PBEsol gives BAs (space group F-43m) (compression ∥ [100], all other σ<sub>ij</sub> = 0) (remark: not checked against measurements) a theoretical compressive strength at the first true-stress peak of 29.2 GPa and a compressive strain (L<sub>0</sub> − L)/L<sub>0</sub> at the stress peak of 24 %. PBEsol predicts that ScAl<sub>3</sub> (space group Pm-3m) (L1₂ structure, uniaxial-stress compression along [111]) (remark: not checked against measurements; in r2SCAN an instability sets in before the peak) has a theoretical compressive strength at the first true-stress peak of 41.8 GPa and a compressive strain (L<sub>0</sub> − L)/L<sub>0</sub> at the stress peak of 19 %.